* aqueous reaction Si(NH2)3-NHSiH3 + HF2⁻ (Si–N scission, SiN_x cluster model), extra explicit waters: 3, etchant: 1 M, mechanism: associative: DLPNO-CCSD(T)/CBS//B3LYP-D4 plus ωB97M-V/SMD solvation (remark: this method missed its lab check; probably overstates the barrier, as another protonated group would leave first; ωB97M-V's Si-N barriers are far below those from measured etch rates) Gibbs energy of activation at 25 °C taken as the largest increase from the reactants or any preceding minimum 68.2 kJ/mol, log₁₀(k_TST/s⁻¹) per bond (25 °C, [etchant] = 1 M) 0.8
* Ga2O3 with an amorphous structure, O atom (bonded to 3 Ga; 3.72 Å from the defect) at an O vacancy holding one H (charge +1; as H on metal; the missing O was bonded to 3 Ga; nearest metals Ga at 1.7 Å, Ga at 1.8 Å, Ga at 2.4 Å, Ga at 3.0 Å and Ga at 3.1 Å): LAK on r2SCAN geometries (remark: such values missed their lab check; a learned potential made the glass; includes a lasting rearrangement of the glass) ¹⁷O QCC (C_Q) 4.73 MHz
* gas-phase dissociative electron attachment e⁻ + MgH(NEtMe) → Mg(NEtMe)⁻ + H: CCSD(T)//ωB97X-D3(BJ) (remark: not checked against measurements) thermochemical onset at 0 K 1.83 eV
* pyridine adsorbed on TiN(111), with a full layer of O in the places of the next N, not dissociated, surface concentration 1.08E14 cm-2: rev-vdW-DF2 (remark: an idealized termination; a bond of the surface opens) closest bonding distance of adsorbate N to surface Ti 2.09 Å
* F-terminated Si(100)-(2×1) (one F per dimer atom), etch step (*Si)2(*SiF)SiF + HF(g) → (*Si)2SiF2 + *SiHF (HF breaking the Si-Si dimer bond; doped with P; P in place of a subsurface Si, two bonds from the site), in-plane cell area of 1.18 nm²: r2SCAN+rVV10 (remark: a state is metallic, and so sensitive to the k-mesh; for very heavy doping, and the dopant's effect is uncertain by about 0.1 eV) change in outward dipole moment per cell from the initial surface to the adsorbed products 0.11 e Å
* gas-phase reaction TaF4(OEt) → TaHF4 + MeCHO: transition-state theory on PBE0-D3(BJ) (remark: not checked against measurements; the saddle lies below the separated products) log10 of the first-order rate coefficient at the high-pressure limit, in s⁻¹, at 200 °C -8.6, log10 of the first-order rate coefficient at the high-pressure limit, in s⁻¹, at 300 °C -4.8, log10 of the first-order rate coefficient at the high-pressure limit, in s⁻¹, at 400 °C -2.1
* SiCl3OCH(CH2N(CH3)2)(CH3) adsorbed on Si-terminated NiSi2(111): r2SCAN+rVV10//rev-vdW-DF2 (remark: the same calculation in rev-vdW-DF2 missed its lab check on binding energies) Gibbs adsorption energy within the harmonic approximation at 200 °C and 10 Pa 0.23 eV, Gibbs adsorption energy within the harmonic approximation at 300 °C and 10 Pa 0.52 eV, Gibbs adsorption energy within the harmonic approximation at 400 °C and 10 Pa 0.82 eV
* reaction SiN* → N* + Si* on Ru/Si-terminated CsCl-type RuSi(110): RPBE//rev-vdW-DF2 (remark: the saddle has no imaginary mode on a rigid slab) forward activation barrier from the adsorbed reactant 1.16 eV
* monoclinic HfO2 (#14), Re dopant on a Hf site (Re(Hf)), M_tot = 2 μ_B at q = -1, M_tot = 3 μ_B at q = -2: r2SCAN (remark: a lower electronic state was found; one charge is never the lowest (negative U); the spin is unsure; one vibration describes it poorly; from an extrapolated curve; such values missed their lab check) Huang–Rhys factor in charge state -2, starting from the geometry of charge state -1 130
* low-density a-InGaZnO4 model with ρ = 5.24 g·cm⁻³, 96 O atoms, pristine structure from quench run 4: HSE06 on r2SCAN geometries (remark: such values missed their lab check; a learned potential made the glass) site-averaged absolute value of C_Q for ¹⁷O (all O sites) 4.45 MHz, magnitude of the ¹⁷O quadrupole coupling constant C_Q averaged over the 69 atoms with 3 metal nearest neighbors 5.17 MHz, magnitude of the ¹⁷O quadrupole coupling constant C_Q averaged over the 27 atoms with 4 metal nearest neighbors 2.58 MHz
* N–Al pair (neutral atoms, isolated), head-on impact, CM-frame energies, lowest electronic state obtained: scalar-relativistic LDA (remark: not checked against measurements) r_min at 1 eV 1.301 Å, r_min at 3 eV 1.244 Å, r_min at 10 eV 1.120 Å, r_min at 30 eV 0.934 Å, r_min at 100 eV 0.669 Å, r_min at 300 eV 0.4707 Å
* CHOH(a) → CH(a) + OH(a) on the molybdenum (321) surface: harmonic transition-state theory on rev-vdW-DF2 (remark: this method missed its lab check on barriers) log₁₀ of the forward rate constant k_f (s⁻¹) at 200 °C 11.1, log₁₀ of the forward rate constant k_f (s⁻¹) at 300 °C 11.5, log₁₀ of the forward rate constant k_f (s⁻¹) at 400 °C 11.8, log10 of the backward rate constant in site⁻¹ s⁻¹ at 300 °C and unit coverages -9.8
* an O vacancy in amorphous In-Zn oxide (In:Zn = 1:2), mean over samples: r2SCAN + transition-state theory (remark: a learned potential made the glass; not checked against measurements) log10 D (cm²/s) at 100 °C, q = +2 -17.3, log10 D (cm²/s) at 200 °C, q = +2 -13.9, log10 D (cm²/s) at 300 °C, q = +2 -11.8, log10 D (cm²/s) at 400 °C, q = +2 -10.3
* the gas-phase reaction Mo(MeCp)(CO)(NO) + SiH3OH → MoH(OSiH3)(MeCp)(CO)(NO), second reactant: a molecular model of a lone silanol, in its smallest model; surface modeled: silica: transition-state theory with Eckart tunneling on ωB97M-V//ωB97X-D3(BJ) (remark: not checked against measurements; overstated, as the saddle lies below the reactants) log10 k at 100 °C (high-pressure limit, k in cm³ molecule⁻¹ s⁻¹) -13.8, log10 k at 200 °C (high-pressure limit, k in cm³ molecule⁻¹ s⁻¹) -14.1, log10 k at 300 °C (high-pressure limit, k in cm³ molecule⁻¹ s⁻¹) -14.3, log10 k at 400 °C (high-pressure limit, k in cm³ molecule⁻¹ s⁻¹) -14.5
* ZnO (wurtzite), Al content 12.5% of cation sites, compensating cation vacancies 6.25% of cation sites, fully relaxed, single Zn39Al6O48 SQS, single domain: PBEsol (remark: not checked against measurements) elastic constant C11 180 GPa, elastic constant C12 103 GPa, elastic constant C13 90 GPa, elastic constant C33 183 GPa, elastic constant C44 36 GPa
* a single W adatom on bare InP(110): HSE06+D3(BJ)//r2SCAN+rVV10 (remark: the same calculation in r2SCAN+rVV10 missed its lab check on metal adatoms; the adatom is metastable, as it's lower once it enters or rearranges the surface; it lies within the top layers, so is no ordinary adatom; the program warned about an electronic state) E_ads (vs. isolated atom, negative = bound) -4.113 eV
* reaction 1/2 [CoCl2]2(g) + 3 SiH4(g) → CoSi2(s) + SiCl2(g) + 6 H2(g): RPBE//rev-vdW-DF2 (remark: this method missed its lab check, putting depositions too far uphill) ZPE-uncorrected reaction energy (electronic energies only) -1.74 eV, ΔG_rxn (200 °C, each gas at 1 bar) -3.61 eV, ΔG_rxn (300 °C, each gas at 1 bar) -3.96 eV, ΔG_rxn (400 °C, each gas at 1 bar) -4.32 eV
* the gas-phase reaction CH2CHCHCCCH2 → CH2CHCCCCH2 + H: ωB97M-V//PBE0-D3(BJ) reaction enthalpy at 298 K 369.2 kJ/mol
* elementary step Al(acac)(CH3CH(CH2)CH3)2* → Al(CH3CH(CH2)CH3)2* + acac* over Al3Sc(111) with mixed Al/Sc termination, acac: acetylacetonate: r2SCAN+rVV10//rev-vdW-DF2 (remark: the same calculation in rev-vdW-DF2 missed its lab check; DFT didn't follow the whole path) forward activation barrier from the adsorbed reactant 0.47 eV, apparent activation energy relative to the gas-phase reactant -1.23 eV
* RuAl (Pm-3m), free-standing 0.75 nm thick (100) film, 5 atomic layers, both faces Al-terminated, with 5.6 O atoms/nm² adsorbed in an ordered layer on the top face: PBEsol on rescaled r2SCAN geometries density of states at the Fermi energy per conductor atom 0.519 states/(eV atom)
* Al at the coincidence interface of Ru(0001) with Al-terminated α-Al2O3(0001), 1 solute per 0.76 nm², 3:1 surface unit cell match, twist angle 30°, Al2O3 strain -1.6% and -1.6%: PBEsol (remark: not checked against measurements; an idealized interface, with no sites tried inside the Al2O3; the cell's two interfaces act on each other across the thin layer) E_seg at the most favorable segregation site, relative to a substitutional site in bulk Ru (negative if bound) -0.77 eV
* NH3(ads) → NH2(ads) + H(ads) on Rh(111) at a NH precoverage of 6.0 nm⁻², A = 1.01 nm²: rev-vdW-DF2 (remark: not checked against measurements) reaction energy for separately adsorbed reactants and products 0.25 eV
* otherwise hydrogen-terminated Si(001) 2x1 surface whose outermost substrate layer is Ge, reaction Cl* + H* → HCl(g) (recombinative desorption) at the two atoms of one dimer (Ge-Cl and Ge-H), surface supercell of 2.36 nm²: rev-vdW-DF2//r2SCAN+rVV10 (remark: not checked against measurements) energy change of reaction, final state = separated products 1.87 eV, reaction energy ΔE before by-product desorption, products adsorbed 1.57 eV, E_des of the gaseous product 0.30 eV
* SiClI2 adsorbed on C49 TiSi2(021) with Si termination (a < c < b setting): optB88-vdW//rev-vdW-DF2 (remark: the same calculation in rev-vdW-DF2 missed its lab check; the surface itself rearranges; an adsorbate has partly split) formation energy relative to HCl(g), SiH4(g), HI(g) and H2(g) -3.45 eV
* perovskite SrTiO3:Ga,Nb (1 Ga_Ti + 1 Nb_Ti per 8 f.u.), lowest-energy config. found, stress = 0, SG P1, pseudocubic a ≤ b ≤ c, single domain, 0 K, const. strain: r2SCAN+rVV10 with PBEsol's Born charges and ε∞ (remark: this method missed its lab check; a very soft mode makes the permittivity uncertain along one axis; functionals disagree over twofold along one direction; the cell is polar, so this may be a frozen ferroelectric's response; omits the quantum motion that keeps real SrTiO3 non-polar) smallest principal value of the zero-frequency dielectric tensor 109, intermediate principal static dielectric constant 128, largest principal zero-frequency dielectric constant 1020
* (101) face of alpha-cristobalite SiO2 carrying 4.9 hydroxyls per square nanometre as single silanols, C atom (bonded to 3 H and C; one of 2 alike) of intact adsorbed Mg(EtCp)2, coverage = 0.61/nm2: PBEsol ΔSCF on r2SCAN+rVV10 geometries (remark: not checked against measurements) core-level C 1s binding-energy shift (relative to C bonded to 3 H and C in gaseous Mg(EtCp)2) -0.92 eV
* surface reaction AlCl2_ads → AlCl_ads + Cl_ads on single-crystal Ir(111): harmonic transition-state theory on optB88-vdW//rev-vdW-DF2 (remark: the same calculation in rev-vdW-DF2 missed its lab check on barriers) log₁₀ of the forward rate constant k_f (s⁻¹) at 200 °C 8.9, log₁₀ of the forward rate constant k_f (s⁻¹) at 300 °C 9.5, log₁₀ of the forward rate constant k_f (s⁻¹) at 400 °C 10.0, log10 of the backward rate constant in site⁻¹ s⁻¹ at 300 °C and unit coverages 10.8
* amorphous In-Ga-Zn oxide (In:Ga:Zn = 2:1:1), Ga atom (bonded to 4 O; 3.54 Å from the defect) at an O vacancy (charge +2; the missing O was bonded to 2 In and 2 Zn; nearest metals Zn at 1.8 Å, Zn at 2.1 Å, In at 2.3 Å, In at 2.7 Å and Ga at 3.3 Å): LAK on r2SCAN geometries (remark: such values missed their lab check; a learned potential made the glass; includes a lasting rearrangement of the glass) gallium-71 quadrupolar coupling C_Q 9.7 MHz
* In-Ga-Zn oxide (amorphous, 3:2:1 metal atomic ratio), O atom (bonded to 1 In, 1 Ga and 1 Zn; 2.84 Å from the defect) at an O vacancy holding two H (charge 0; as two H on metals; the missing O was bonded to 2 In and 1 Zn; nearest metals In at 2.0 Å, Zn at 2.3 Å, In at 2.4 Å, Ga at 2.8 Å and Ga at 3.4 Å): HSE06 on r2SCAN geometries (remark: such values missed their lab check; a learned potential made the glass) ¹⁷O QCC (C_Q) 4.51 MHz
* Fe–Pt pair (neutral atoms, isolated), lowest electronic state found, classical scattering, repulsive part of the potential, vs. center-of-mass energy: scalar-relativistic LDA (remark: not checked against measurements) σ_MT(E = 100 eV) 4.07 Å², σ_MT(E = 300 eV) 2.69 Å², σ_MT(E = 1000 eV) 1.57 Å², σ_MT(E = 3000 eV) 0.882 Å²
* LaGa2 (#191), r²SCAN geometry: PBEsol + Boltzmann transport with a constant mean free path (remark: the same calculation in r2SCAN missed its lab check; the lattice has imaginary phonons at 295 K in one or more functionals) single-band carrier concentration at 295 K from the absolute value of the mean R_H 15.4 ×10²² cm⁻³, Hall mobility at 295 K normalized to a 1 nm mean free path 0.238 cm²/Vs
* bare MgO(100) slab, etch step SF4(g) → F (on 1 Mg) + SF3 (on 2 Mg and 1 O) (SF4 breaking its S-F bond), in-plane cell area of 1.41 nm²: r2SCAN+rVV10 (remark: the saddle covers only a later part of the step; charges from the smooth valence density) net Bader charge on the atoms originating from the gas at the transition state -0.46 e